First-principles data

HSE06 hybrid DFT gives the (110) surface of Fr2NaInF6 (Fm-3m) (12.7 Å film) a computed direct gap Eg,dir of 6.791 eV.
HSE12s gives Y3Si (Pnma) a computed band gap of 0.00 eV.
r2SCAN meta-GGA predicts that MnAu3Cu4 (Pmma) has a length of lattice vector a of 8.870 Å, a lattice constant b of 5.598 Å and a lattice parameter c of 4.595 Å.
r2SCAN meta-GGA predicts that the (110) surface of Ba2LaRhO6 (Fm-3m) (6.0 Å thick film) has a largest atomic spin magnetic moment of 0.888 Bohr magnetons.